Simulation summary

crystal, space group, case, method, remark, static dielectric constant κ, experiment
ordered Cs0.5Rb0.5InO, Cm, -, PBEsol, -, 11, -
BeZn3Te4, I-42m, -, PBEsol, -, 11, -
K3ClBr2, P-3m1, at 1.5 GPa, r2SCAN, -, 4, -
GaAl5N5Sb, R3, -, PBEsol, doubtful, 14, -
ordered Sn0.75Ge0.25O2, P-4m2, at 10 GPa, r2SCAN, -, 11, -
Cs3RhF6, R-3, -, LDA, -, 7, -
InGa2Al2P5, Cm, -, r2SCAN, -, 11, -
LiCu3TiTe4, P-43m, +4.5% biaxial strain in the (111) plane, r2SCAN, -, 10, -
ordered Cd0.5Mg0.5S0.75Se0.25, Pmm2, -, r2SCAN, -, 8, -
ordered BeS0.5Se0.5, I-42d, -, PBEsol, -, 8, -
ordered LaHf0.5Zr0.5NO2, C2, -, PBEsol, -, 47, -
ordered ZnS0.5Se0.5, P-4m2, "biaxially strained by +2.4% in the (001) plane, cell otherwise fixed", r2SCAN, -, 10, -
K2CdTiO4, I-4, -, r2SCAN, -, 11, -
NaTlSe2S, Cm, -, SG4, doubtful, 22, -
Ruddlesden-Popper Ba2SnO4, I4/mmm, -0.8% biaxial strain in the (001) plane, r2SCAN, -, 17, -
LuH2S2Cl, P21/m, -, r2SCAN, -, 7, -
ordered Ba0.25Sr0.75ClF, I4mm, -, PBEsol, -, 9, -
hexagonal gallium nitride, -, -, PBEsol, -, 10, static permittivity = 8.9 (wurtzite)
K2NbAsO6, Fm-3m, -, PBEsol, -, 36, -
BaCaZnTe3, Cmcm, +6.75% shear strain between [001] and [100], PBEsol, -, 15, -
Ba2SiS2Se2, P21/m, -, PBEsol, -, 12, -
LiCa2AgCl6, R3, -, PBEsol, -, 9, -
ordered Ba0.25Ca0.75S, P4/mmm, -, PBEsol, -, 18, -
Be3HgTe4, P-43m, "biaxial ε∥ = +3%, (110) plane", LDA, doubtful, 12, -
AcSeBr, P4/nmm, -, PBEsol, -, 13, -
LuTaN2O, Pmc21, -, r2SCAN, -, 35, -
wurtzite gallium phosphide, P63mc, "biaxial ε∥ = +1%, (11-20) plane", r2SCAN, -, 11, "unstrained GaP (zincblende, F-43m): static permittivity = 11.1 (298 K)"
Al4CO4, Cmc21, -1% uniaxial strain along [010], PBEsol, -, 6, -
Ca2MgO3, P-3m1, -, r2SCAN, -, 14, -
ordered Zn1.5Hg0.5WO4, P1, "uniaxial [001] strain of +2.4%, laterally clamped", PBEsol, -, 21, -
cubic boron phosphide, -, -, PBEsol, -, 9, "static permittivity = 11 (cubic, 298 K)"
chalcopyrite zinc silicon arsenide, -, at 2 GPa, PBEsol, doubtful, 14, -